DFT results

Q: What does PBEsol on HSE06 geometries give for aluminum-site cobalt (Co_Al) in 2H-AlN (charge 0, spin 2, about Cs symmetry, nucleus: Al with 4 N at 1.89 to 1.91 Å, 3.06 Å from the atom with the most spin) (remark: not a gapped ground state in this method)?
A: The quadrupole coupling constant CQ(²⁷Al) is 2.61 MHz and the spin density integrated over the atom's Voronoi cell is 0.012 electrons.

Q: What does DD-PBE0 on HSE06 geometries give for an oxygen vacancy adjacent to aluminum-site gallium (V_O–Ga_Al) in α-Al2O3 (charge -1, spin 1/2, about C1 symmetry, nucleus: Al with 5 O at 1.79 to 2.09 Å, 2.51 Å from the atom with the most spin) (remark: the sign means little, as η is near 1)?
A: The quadrupole coupling constant CQ(²⁷Al) is -5.58 MHz.